First-principles data

| Compound | Symmetry | System | Functional | Remark | Result |
|---|---|---|---|---|---|
| CuLaS2 | Pnma | - | r2SCAN+SOC | - | theoretical electronic band gap 2.0 eV |
| YLiPo2 | R-3m | (11-20) surface, d_slab = 13.1 Å | r2SCAN | - | EA 3.5 eV |
| ZrSc3O | Cm | - | r2SCAN-L | - | density of states within about 0.4 eV of the Fermi energy 1.086 states/eV per atom |
| Ti6ZrGe4 | R-3m | (0001) surface, d_slab = 21.1 Å | WC | doubtful: it includes the strain energy of another functional's geometry | E_surf 2.0 J/m² |
| Bi5Pb2Ba4 | P2/m | - | LDA | - | theoretical electronic band gap 0.0 eV |
| Heusler TiPd2Sn | Fm-3m | - | r2SCAN+D3(BJ) | - | heat of formation -0.6 eV atom⁻¹ |
| Fe2La3N3P2 | I4/mmm | (100) surface, d_slab = 3.8 Å | HSE06 | - | magnetic moment per atom 0.5 μB per atom |
| Pt3Ti2 | Cmcm | - | r2SCAN | - | density of states within about 0.2 eV of the Fermi energy 0.588 states/eV per atom |
| Ga | Cmcm | (010) surface, d_slab = 8.0 Å | WC | - | density of states within about 0.2 eV of the Fermi energy 0.513 states/eV per atom |
| ZrHf2C2N | P3m1 | (11-20) surface, d_slab = 6.5 Å | HSE06 | - | theoretical electronic band gap 0.0 eV |
| Pd3NiCo12 | P-6m2 | - | EAM (force field) | - | K_0 178 GPa |
| ZnTi4 | I4/mmm | neutral Ti on the Zn site (Ti_Zn), 25-atom host supercell | r2SCAN+D3(BJ) | - | density of states within about 0.4 eV of the Fermi energy 1.232 states/eV per atom |
| Ag2BeCl4 | I-42m | - | r2SCAN | - | heat of formation -1.0 eV atom⁻¹ |
| NiS2 | P21/c | sheet, 2 layers | HISS | - | theoretical minimum direct band gap 2.757 eV |
| Ti2Pd2In | P4/mbm | (100) surface, 3.7 Å film | SOGGA | - | work function Φ 4.0 eV |
| Ti2Si | I4/mcm | (100) surface, d_slab = 9.1 Å | PBEsol | - | density of states within about 0.2 eV of the Fermi energy 0.888 states/eV per atom |
| CrHf2N3 | I4/mmm | - | PBEsol | - | density of states within about 0.2 eV of the Fermi energy 0.350 states/eV per atom; spin polarization near E_F 6.09 %; G_Hill 150.1 GPa; Young's modulus (Voigt–Reuss–Hill average) 374.8 GPa; elastic tensor component C11 450.9 GPa; elastic tensor component C12 167.4 GPa |
| Pt3CoHf12 | Fm-3 | - | BEEF-vdW | - | density of states within about 0.4 eV of the Fermi energy 1.164 states/eV per atom; enthalpy of mixing ΔH_mix from the Pm-3n end members Hf3Pt and Hf3Co 0.861 meV per atom |
| VTiO3 | R32 | neutral missing O atom (Va_O) (site 2 of 2), 40-atom host supercell | r2SCAN | - | theoretical largest gap near E_F 0.496 eV; theoretical electronic gap between occupied and empty levels 0.496 eV |
| ordered Hg0.5Zn0.5S | Cm | (010) surface, d_slab = 5.9 Å | PBEsol | - | theoretical electronic band gap 1.5 eV |
| Ni2PdFe2Mn | - | (110) film, t ≈ 7 Å, outermost Mn atoms replaced with Pt | PBEsol | - | density of states within about 0.2 eV of the Fermi energy 0.990 states/eV per atom; spin polarization near E_F -53.51 %; largest atomic spin magnetic moment 3.530 μ_B |
| ZrTaSn2S8 | P2/m | - | rVV10 | - | density of states within about 0.4 eV of the Fermi energy 0.275 states/eV per atom |
| WMoSiGe3 | Cm | - | PBEsol | - | θ_D from elastic constants 533.3 K |
| In2Ga2As3Sb | Fmm2 | Ge substituting for Sb, 1 in 4 | PBEsol | - | ΔE_sub 0.6 eV |